DFT results

Task: estimate the r²SCAN result for CaY2SnN (P4/mmm).
Answer: electron occupation of the 4d subshell per yttrium atom 2.0, occupied Y 4d band center relative to the Fermi level -2.73 eV, electron occupation of the 5s subshell per tin atom 1.4, occupied Sn 5s band center relative to the Fermi level -7.99 eV, electron occupation of the 5p subshell per tin atom 3.5 and occupied Sn 5p band center relative to the Fermi level -2.58 eV

Q: What does r2SCAN+U give for Sr2Co(BO3)2 (C2/m)?
A: The average atomic basin volume of strontium from Bader analysis is 15.7 Å³, the average atomic basin volume of cobalt from Bader analysis is 9.2 Å³, the average atomic basin volume of boron from Bader analysis is 1.6 Å³ and the average atomic basin volume of oxygen from Bader analysis is 13.7 Å³.